Computed values

amorphous HfO2 with 6.7×10¹⁴ OH/cm², reaction O-H* + HfCp2Me2 → O-Hf(C5H5)Me2* + CpH (HfCp2Me2 = bis(cyclopentadienyl)dimethylhafnium) at a full inhibitor layer of bis(dimethylamino)dimethylsilane (bound by SiMe2(NMe2)2 + H* → SiC4H12N* + C2H7N; 1.7 per nm²), 1.19 nm² cell
functional: HSE06-D3(BJ)//r2SCAN+rVV10
remark: not checked against measurements; from a constrained structure, not a true saddle; includes a rearrangement of the surface; one patch of a glass that a learned potential made; the true top may be higher
transition-state energy relative to the separated reactants: 1.85 eV
E_TS − E_IS, with the adsorbed state as initial state (IS): 2.59 eV
ΔE‡ shift of the TS level by the inhibitor (inhibited − uninhibited, best site on each): 1.99 eV

transition state in the aqueous cleavage of the Al-N bond of [Al(OH)3-NH2]⁻ (a cluster model of AlN in an alkali) by acid hydrolysis with H3O⁺, 3 further explicit waters, etchant at 1 mol/L, hydrolysis; at this point: Al-N breaks
functional: B3LYP-D4/C-PCM
distance between the central Al and the leaving N: 3.046 angstrom
magnitude of the imaginary vibrational frequency: 137 cm-1

the gas-phase reaction MgH2 + NH3 → MgH(NH2) + H2
functional: r2SCAN-D4//PBE0-D3(BJ)
remark: not checked against measurements
reaction enthalpy at 298 K: -50.2 kJ mol⁻¹

rhombohedral Sn4P3 in R-3m, #166, r2SCAN structure
functional: HSE06
⟨v_F⟩: 9.69 ×10⁵ m/s